First-principles data

ferroelectric orthorhombic HfO2, aluminum–yttrium defect pair (Al_Hf–Y_Hf)
functional: DFT-HSE06
net spin moment (charge 0): 0 μB
net spin moment (charge -2): 0 μB

monoclinic ZrO2 (P21/c), Ca on Zr's site next to Si on Zr's site
functional: DFT-HSE06
net spin moment (charge -2): 0 μB

4H-SiC (#186), nitrogen–oxygen defect pair (N_i–O_i)
functional: DFT-HSE06
remark: N_i–O_i can rearrange into a lower defect
net spin moment (charge +2): 1 μB
net spin moment (charge -1): 0 μB

alpha-quartz SiO2 (#154), boron–nitrogen defect pair (B_Si–N_O)
functional: DFT-HSE06
net spin moment (charge +1): 1 μB
net spin moment (charge -1): 1 μB
net spin moment (charge -2): 0 μB

GaN, manganese–fluorine defect pair (Mn_Ga–F_i)
functional: DFT-HSE06
remark: Mn_Ga–F_i can rearrange into a lower defect
net spin moment (charge +2): 1 μB
net spin moment (charge +1): 2 μB
net spin moment (charge 0): 3 μB
net spin moment (charge -1): 4 μB
net spin moment (charge -2): 5 μB

α-Al2O3 (#167), germanium–vacancy defect pair (Ge_Al–V_Al)
functional: DFT-HSE06
remark: Ge_Al–v_Al(-4) may not be converged; Ge_Al–v_Al can rearrange into a lower defect
net spin moment (charge -4): 0 μB